Simulation summary

interstitial oxygen impurity just beneath the (100) face of tungsten, 1.2 O atoms/nm², most stable site up to 2.15 Å deep; rev-vdW-DF2; vibrational frequency of O in the fixed host (lowest of three modes) 198 cm⁻¹; vibrational frequency of O in the fixed host (middle of three modes) 204 cm⁻¹; vibrational frequency of O in the fixed host (highest of three modes) 652 cm⁻¹
interstitial O impurity in the subsurface of Rh(211) (stepped), the most weakly bound atom of an adsorbed layer of 9.9 O atoms/nm² (7 per cell), with the others left on the surface, most stable site up to 2.15 Å deep; rev-vdW-DF2 (remark: metastable, as a structure with another adatom moved lies lower); vibrational frequency of O in the fixed host (lowest of three modes) 412 cm⁻¹; vibrational frequency of O in the fixed host (middle of three modes) 460 cm⁻¹; vibrational frequency of O in the fixed host (highest of three modes) 621 cm⁻¹
interstitial oxygen just below the aluminum-terminated (100) surface of NiAl, the most weakly bound atom of an adsorbed layer of 4.5 O atoms/nm² (3 per cell), with the others left on the surface, most stable site 2.15 to 4.3 Å deep; rev-vdW-DF2 (remark: the layer reconstructs the surface, and other reconstructions may be lower; metastable, as a structure with a displaced host atom lies lower); vibrational frequency of O in the fixed host (lowest of three modes) 318 cm⁻¹; vibrational frequency of O in the fixed host (middle of three modes) 435 cm⁻¹; vibrational frequency of O in the fixed host (highest of three modes) 689 cm⁻¹
an extra O atom in amorphous Mo36Si18N46, in one cell, at the highest saddle of the easiest endless path, with nearby atoms Mo 1.91, Mo 1.98, Mo 2.03, Mo 2.04 Å away; r²SCAN (remark: a learned potential made the glass; no mode is imaginary here, as the unstable one also moves the host); vibrational frequency of O in the fixed host (lowest of three modes) 360 cm⁻¹; vibrational frequency of O in the fixed host (middle of three modes) 644 cm⁻¹; vibrational frequency of O in the fixed host (highest of three modes) 794 cm⁻¹
atomic O on the N-terminated ε-TaN(10-11) surface, the most weakly bound atom of an adsorbed layer of 9.5 O atoms/nm² (8 per cell), with the others left on the surface, most stable site; rev-vdW-DF2 (remark: the layer reconstructs the surface, and other reconstructions may be lower; metastable, as a structure with a displaced host atom lies lower); vibrational frequency of O in the fixed host (lowest of three modes) 296 cm⁻¹; vibrational frequency of O in the fixed host (middle of three modes) 493 cm⁻¹; vibrational frequency of O in the fixed host (highest of three modes) 634 cm⁻¹
atomic O adsorbed on tetragonal MoSi₂(112) with Si termination, the most weakly bound atom of an adsorbed layer of 9.7 O atoms/nm² (8 per cell), with the others left on the surface, most stable site; rev-vdW-DF2 (remark: the layer reconstructs the surface, and other reconstructions may be lower; metastable, as a structure with another adatom moved lies lower); vibrational frequency of O in the fixed host (lowest of three modes) 253 cm⁻¹; vibrational frequency of O in the fixed host (middle of three modes) 592 cm⁻¹; vibrational frequency of O in the fixed host (highest of three modes) 656 cm⁻¹
Si-terminated NbSi₂(101̄2) with O at the transition state for inward diffusion, the most weakly bound atom of an adsorbed layer of 9.8 O atoms/nm² (10 per cell), with the others left on the surface, between its most stable site on the surface and that up to 2.15 Å deep; rev-vdW-DF2 (remark: the layer reconstructs the surface, and other reconstructions may be lower; the saddle leads to a state with another adatom moved); vibrational frequency of O in the fixed host (lower of two modes across the path) 295 cm⁻¹; vibrational frequency of O in the fixed host (higher of two modes across the path) 730 cm⁻¹
interstitial oxygen just below the aluminum-terminated (100) surface of RuAl, the most weakly bound atom of an adsorbed layer of 9.8 O atoms/nm² (7 per cell), with the others left on the surface, most stable site 2.15 to 4.3 Å deep; rev-vdW-DF2 (remark: the layer reconstructs the surface, and other reconstructions may be lower); vibrational frequency of O in the fixed host (lowest of three modes) 340 cm⁻¹; vibrational frequency of O in the fixed host (middle of three modes) 358 cm⁻¹; vibrational frequency of O in the fixed host (highest of three modes) 649 cm⁻¹